DFT results

| crystal | space group | case | theory | remark | result |
|---|---|---|---|---|---|
| aq. reaction producing SiH3(CH3) + SiF(OH)3 from Si(OH)3(SiH2CH3) + HF | - | undissociated molecules at 1 mol/L in pure water, no explicit solvent | ωB97M-V/SMD//B3LYP-D4 | checked against only a few measurements; the continuum hydrates HF too weakly | reaction free energy at 25 °C -167.3 kJ mol⁻¹; change in electronic energy on reaction -157.2 kJ mol⁻¹ |
| clean (111) surface of copper | - | O atom (in CO; bonded to C) of the adsorbed product of the step Ni(CO)4 → Ni(CO)3* + CO*, coverage 1.14 per nm² | r2SCAN on r2SCAN+rVV10 geometries | the product may have lower forms | ground-state q_Bader(O) -1.07 e; q_Bader(O) with the core hole (hole charge included) -0.72 e; core-hole-induced increase in the adsorbate's Bader electron count (overestimates CT) 1.01 |
| bare C54-TiSi2(001) | - | F atom (bonded to Ti of the surface) of reacted TaF5 (split into F4Ta (on Si and Ti) and F (on Ti)), coverage 0.64 per nm² | r2SCAN ΔSCF on r2SCAN+rVV10 geometries | not checked against measurements; the thin slab distorts; the surface is metastable, as it has a lower form; other products may be lower | ΔE_B(F 1s) + Φ(adsorbate-free surface), relative to the average over 5 F bonded to Ta in gaseous TaF5 -5.69 eV; initial-state part of the F 1s shift (relative to F bonded to Ta in gaseous TaF5, a mean over 5 such atoms, after adding the adsorbate-free surface's work function) -2.51 eV; final-state (screening) part of the F 1s shift (relative to F bonded to Ta in gaseous TaF5, a mean over 5 such atoms, after adding the adsorbate-free surface's work function) -3.18 eV |
| monoclinic HfO2 | P21/c | Sc on Hf's site next to Si on Hf's site, charge -2, spin 1/2, about C1 symmetry, nucleus: Sc with 7 O at 2.05 to 2.31 Å, part of the defect, 2.88 Å from the atom with the most spin | HSE06 | transition-metal guests' couplings missed their lab check | isotropic ⁴⁵Sc hyperfine coupling constant A_iso 6.23 MHz; b(⁴⁵Sc) (where A_∥ = a + 2b) 0.73 MHz |
| aluminum nitride (AlN) | P63mc, no. 186 | substitutional H on the N site at a pure-edge threading dislocation (b = a), Burgers vector 1/3⟨11-20⟩, line along [0001], glide plane (1-100), core structure: 4 ring, one defect per 10.0 Å of line | r2SCAN | this method missed its lab check in Si; the clean core has a lower form, which was corrected for; the core shifts or is rebuilt, so it depends on the defects' spacing | binding energy to the dislocation (positive = attractive) at a Fermi level 0.56 eV above the VBM 3.39 eV; binding energy to the dislocation (positive = attractive) at a Fermi level 3.09 eV above the VBM 4.75 eV |
| otherwise H-passivated (110) surface of Si | - | band of the umbrella of SiH3 bonded to Si (one mode per cell) at the reacting site after the step SiH3CH3(g) → SiH3* + CH3* (at two bonded surface atoms (bare Si and bare Si)), 1.3 nm² cell | PBEsol | the product may have lower forms | ω_harm 805 cm-1 |
| polar Pca2₁ ZrO2 with cation-site Sc and anion-site Cl fractions of 6.25% and 3.12% respectively | - | stress-free, one quasi-random Zr30Sc2O62Cl2 cell, single domain, axis 1 the long one and 3 along the polarization as counted from fluorite | LDA | not checked against measurements | elastic stiffness constant C11 386 GPa; elastic stiffness constant C22 369 GPa; elastic stiffness constant C33 344 GPa; elastic stiffness constant C23 123 GPa; elastic stiffness constant C13 115 GPa; elastic stiffness constant C12 159 GPa |
| amorphous In-Ga-Zn oxide (In:Ga:Zn = 10:1:1) | - | O atom (bonded to 2 In and 1 Ga; 3.86 Å from the defect) at interstitial H (charge +1; as a hydroxyl; nearest metals In at 2.6 Å, In at 2.6 Å, Zn at 2.7 Å, In at 2.8 Å and In at 3.3 Å) | r2SCAN | such values missed their lab check; a learned potential made the glass | C_Q(¹⁷O) 4.82 MHz; electric-field-gradient (EFG) asymmetry η 0.40 |
| Zn-substituted polar orthorhombic ZrO2 with Zn on 3.12% of cation sites and 1.56% of the O sites vacant to compensate it | - | (001) film at 0% biaxial strain, one quasi-random Zr31ZnO63 cell, uniform polarization reversal with oxygen crossing the cation planes, through Pbcm | r2SCAN+rVV10 | - | average displacement of the anions with respect to the cations 0.710 Å; effective charge per anion over the polarization reversal path -2.00 e |
| clean (111) surface of aluminum | - | C atom (in C12H10Co2O6; bonded to 3 H and C; one of 3 alike) of reacted dicobalt hexacarbonyl tert-butylacetylene (rearranged), coverage 0.91 per nm² | r2SCAN ΔSCF on r2SCAN+rVV10 geometries | its lab check passed, but had no case like this; other products may be lower; the hole is probably overscreened in this small cell; a charge-transfer final state, so the main line may lie higher | C 1s core-level binding energy (CLBE, Fermi-level reference, aligned to one measured peak) 285.13 eV |
| the first transition state in the aqueous cleavage of the Si-Si bond of SiH2(SiH3)-SiH3 (a cluster model of silicon) by F⁻ | - | 2 further explicit waters, etchant at 1 mol/L, associative path; at this point: Si-F forms | B3LYP-D4/C-PCM | - | silicon–silicon separation along the bond to the leaving group 2.342 Å; magnitude of the imaginary vibrational frequency 97 cm-1; length of the forming Si–F bond 2.181 Å; forming bond–leaving group bond angle 78 deg |
| cleavage of Ge-O in Ge(OH)3-OH by aqueous H2O2 with retention of its O-O bond | - | 3 further explicit waters, etchant at 1 mol/L, associative path | LC-ωPBE-D3(BJ)/SMD//B3LYP-D4 | this method missed its lab check; the change with temperature is unreliable | log10 of the reaction rate per bond in 1/s from the Eyring equation at 80 °C with 1 M etchant 2.4 |
| amorphous InGaO_x (In/Ga = 1/5) | - | Ga atom (bonded to 4 O; 3.21 Å from the defect) at interstitial H (charge -1; as a hydroxyl; nearest metals Ga at 2.5 Å, Ga at 2.5 Å, Ga at 2.6 Å, Ga at 2.6 Å and Ga at 3.0 Å) | r2SCAN | not checked against measurements; a learned potential made the glass; metals trap two of the electrons, and in HSE06 such forms are almost never as stable as charge +1; without the cell's charged background, about 0.2 eV higher per unit of positive charge; with the core hole its sign may differ | initial-state ΔBE(Ga 1s) vs. the Ga mean in the defect-free film -0.19 eV; initial-state gallium 1s core-electron binding energy minus that of the same atom without the defect 0.06 eV |
| hydroxylated monoclinic ZrO2 (-111) facet with 4.5 μ-OH groups per nm² | - | surface O atom (bonded to H and Zr; accepting an H bond from O; 0.4 Å above the adsorbate-free surface's top heavy atom) beside intact adsorbed H2O2, coverage 0.75 per nm² | r2SCAN+rVV10 | at best metastable, as a reacted form is lower; a bond of the surface opens | oxygen–hydrogen bond length 0.96 Å; oxygen–zirconium bond length 2.10 Å; H···A distance as acceptor A in O–H···A 1.44 Å |
| zinc indium gallium oxide (ZnInGaO4) | R3m, no. 160 | Ir_In defect, ordered model, neutral, 1e20 defects/cm³ | HSE06 (partly with r2SCAN force constants) + T-matrix and Boltzmann transport | the same calculation in r2SCAN missed its lab check; the real, disordered material conducts heat much less well | average rate of phonon scattering by defects at 0.5 THz from bond-stiffness changes alone 0.0039 ns⁻¹; average rate of phonon scattering by defects at 1 THz from bond-stiffness changes alone 0.057 ns⁻¹; average rate of phonon scattering by defects at 1.5 THz from bond-stiffness changes alone 0.28 ns⁻¹; average rate of phonon scattering by defects at 2 THz from bond-stiffness changes alone 0.88 ns⁻¹; average rate of phonon scattering by defects at 3 THz from bond-stiffness changes alone 32 ns⁻¹; average rate of phonon scattering by defects at 4 THz from bond-stiffness changes alone 27 ns⁻¹ |
| free-standing Hf0.5Zr0.5O2 slab (parent phase: monoclinic P21/c, orientation: (-111), cation layers: 6) | - | Hf and Zr in alternate planes, bare, doped with 2 In for Hf and 1 O vacancy per 44 Å² cell, dopants in the second cation layer | r2SCAN+rVV10 | not checked against measurements; includes a move of the O vacancy to the surface; the k-mesh can miss a band edge | ionization potential (IP) at the face nearest the dopants 6.07 eV; ionization energy at the surface far from the dopants 6.82 eV; E_EA at the dopant-side face 2.74 eV; EA (far face) 3.50 eV; theoretical band gap (counting any surface states) 3.32 eV |